crystal, symmetry, functional, shear modulus μ [GPa], Young modulus [GPa], ν, ρ [g/cc], bulk modulus [GPa], universal anisotropy factor AU, experiment
Zr3Pt, Pm-3n, r2SCAN meta-GGA, 30.2, 84.5, 0.40, 9.66, 137, 2.2, -
tetragonal Rh4SrP3, P4/mmm, r2SCAN meta-GGA, 64.0, 164, 0.28, 7.39, 112, 1.5, -
rhombohedral PdSr4O6, R-3c, r2SCAN meta-GGA, 56.0, 142, 0.27, 5.65, 103, 0.16, -
monoclinic C12H16K2N12O16Zn, C2/m, r²SCAN+rVV10, 11.6, 31.3, 0.34, 2.17, 27.1, 9.1, -
rhombohedral NbFeNi2O6, R3, r²SCAN+U, 76.8, 203, 0.32, 5.75, 192, 0.09, -
CsW3Cl9, P-3, r²SCAN+U+rVV10, 11.1, 27.4, 0.24, 5.13, 17.3, 0.63, -
orthorhombic CrGdB4, Pbam, r2SCAN meta-GGA, 206, 460, 0.11, 6.98, 198, 0.08, -
monoclinic silicon ditelluride, P21/c, r²SCAN+rVV10, 8.0, 20.5, 0.27, 4.66, 14.5, 6.3, SiTe2 (phase not stated): density = 4.39 g/cm³
monoclinic C6H12O4S, P21, r²SCAN+rVV10, 11.3, 28.8, 0.28, 1.67, 20.1, 1.1, -
tetragonal Au3AgSr2Ge4, P-4m2, r2SCAN meta-GGA, 23.7, 64.6, 0.36, 8.99, 77.4, 0.20, -
tetragonal Ga2ZnSc, P4/mmm, r2SCAN meta-GGA, 66.5, 160, 0.20, 6.29, 89.7, 0.02, -
BaV(PO4)2, C2/m, r²SCAN+U, 46.6, 114, 0.23, 3.86, 60.8, 0.68, -
rhombohedral SnCrNi2O6, R3, r²SCAN+U, 91.1, 238, 0.31, 6.23, 206, 0.05, -
rhombohedral Zr4AgSe8, R-3m, r²SCAN+rVV10, 18.9, 49.4, 0.30, 5.56, 36.8, 4.6, -
KLa5V2O13, C2/m, r2SCAN meta-GGA, 38.8, 103, 0.33, 5.21, 98.5, 0.34, -
tetragonal ZnCu2Zr3, P4/mmm, r2SCAN meta-GGA, 36.0, 98.0, 0.36, 7.30, 117, 0.93, -